- HfLi2N2 (P-3m1): r²SCAN theoretical band gap 2.27 eV
- Ag3F7Tl (Cm): r²SCAN formation energy -1.50 eV/atom
- C18H8Cl2F3N5O2 (P-1): r2SCAN+rVV10 mean Bader charge (C) 0.34 e, mean Bader charge (H) 0.11 e, mean Bader charge (O) -0.49 e, mean Bader charge (N) -0.73 e, mean Bader charge (Cl) -0.19 e, mean Bader charge (F) -0.68 e
- AcMn2O8Sr3 (Amm2): r2SCAN+U volume 13.5 Å³/atom
- Ta4ZnGe (P4/mcc): r²SCAN interband ε2 (3 eV) 17, interband ε2 (5 eV) 10
- La4AsPS2 (P2/m): r2SCAN+rVV10 width of hyperbolic range 0.00 eV, mean interband ε2 from 800 to 2500 nm 0.81
- Cs2PTl (Imm2): r²SCAN r2SCAN gap without the coupling 0.57 eV
- PtTaV2 (Ama2): r²SCAN states at Fermi level with spin-orbit coupling 0.85 per eV per atom, cohesive energy with spin-orbit coupling 5.97 eV/atom
- LaPd4ZnAl2 (R-3m): r²SCAN states at the Fermi level per eV per atom of its element (La 5d) 0.76, states at the Fermi level per eV per atom of its element (La 4f) 0.080, states at the Fermi level per eV per atom of its element (Pd 4d) 0.17, states at the Fermi level per eV per atom of its element (Zn 3d) 0.009, states at the Fermi level per eV per atom of its element (Al 3p) 0.48
- SrFeGa4 (Pmma): r²SCAN mean Bader charge (Sr) 1.33 e, mean Bader charge (Fe) -0.30 e, mean Bader charge (Ga) -0.26 e
- Cu4Mn6O15S4Sr8 (C2/m): r²SCAN theoretical band gap 0.00 eV
- Al6Mn6Zr (Imm2): r²SCAN volume 14.9 Å³/atom
- Na5AuP2 (P63/mmc): HSE theoretical least direct gap 1.22 eV, theoretical band gap with spin-orbit coupling 0.94 eV, theoretical least direct gap with spin-orbit coupling 1.20 eV
- Mg2NbIr2 (Cmmm): r²SCAN theoretical band gap 0.00 eV
- Ge3NiP4 (I-42m): HSE theoretical band gap 0.34 eV
- La2MnO6Zn (R-3): r2SCAN+U electrons per atom (filled shells, La 5d) 1.1, band centre from the valence band top (filled shells, La 5d) -2.64 eV, electrons per atom (filled shells, La 4f) 0.2, band centre from the valence band top (filled shells, La 4f) -1.76 eV, electrons per atom (filled shells, Zn 3d) 9.9, band centre from the valence band top (filled shells, Zn 3d) -4.46 eV
- Mn2Pt9Rh (P4/mmm): r2SCAN + SOC magnetic anisotropy constant 6.71 MJ/m³, magnetic anisotropy energy 3.8 meV per magnetic atom
- NaU(SO4)2·H2O (P3221): r2SCAN+U mean Bader charge (Na) 0.92 e, mean Bader charge (U) 2.38 e, mean Bader charge (H) 0.63 e, mean Bader charge (S) 4.08 e, mean Bader charge (O) -1.41 e
- Ba2SbO2SBr (P21/m): r2SCAN+rVV10 shifted to the HSE06 gap refractive index at 589 nm (at 31° from a) 2.01, refractive index at 589 nm (along b) 2.08, refractive index at 589 nm (at 34° from c) 2.22
- La2TiVN5 (Cmc21): r²SCAN electron density of states mass 0.86 m_e, effective density of conduction states at 300 K 2e+19 per cm³, distance to the next conduction band 0.60 eV, hole mass 0.95 m_e, hole density of states mass 0.91 m_e, effective density of valence states at 300 K 2.2e+19 per cm³
- InSbSn2 (I-42d): r2SCAN+rVV10 sunlight absorbed by an opaque piece 53 %, daylight through a 10 nm film 26 %, width of hyperbolic range 0.00 eV, mean interband ε2 from 800 to 2500 nm 16
- HfVNi2Cu2Al2 (P-4m2): r²SCAN states at Fermi level with spin-orbit coupling 0.29 per eV per atom, cohesive energy with spin-orbit coupling 4.72 eV/atom
- Ca2Fe(BO3)2 (P-1): r2SCAN+U electron mass (at 11° from a) 7.6 m_e, electron mass (at 9° from c) 18 m_e
- C15H12Ag2N4O6S (P-1): r2SCAN+rVV10 nearest neighbours (Ag–O) 2.31 Å
- Cr3MgO24S6 (P1): r2SCAN+U electron effective mass 31.00 m_e
- C5Y4 (Pbam): r²SCAN states at the Fermi level 0.35 per eV per atom
- Ag6F12Os (R-3): r²SCAN sizes of spin moments (with spin-orbit coupling, Os) 1.28 μB
- Pt4Rh4V (I4/mmm): r²SCAN resistivity times mean free path along worst axis 8.88 ×10⁻¹⁶ Ω m²
- Cu2NdO2TbTe2 (P4mm): r²SCAN (remark: 4f levels left out) theoretical band gap 1.60 eV
- ADP (monoammonium phosphate) (I-42d): r²SCAN electron effective mass 0.52 m_e
- C12H18Cl2N2O2 (P-1): r2SCAN+rVV10 mean Bader charge (C) 0.21 e, mean Bader charge (H) 0.23 e, mean Bader charge (O) -1.25 e, mean Bader charge (N) -1.34 e, mean Bader charge (Cl) -0.78 e
- Cu3Sr2Zn2 (C2/m): r²SCAN plasma frequency 4.90 eV, rms Fermi velocity 6.05 ×10⁵ m/s, resistivity times mean free path 13.9 ×10⁻¹⁶ Ω m², lowest plasma frequency 3.31 eV, highest plasma frequency 5.58 eV, resistivity times mean free path along best axis 11.0 ×10⁻¹⁶ Ω m²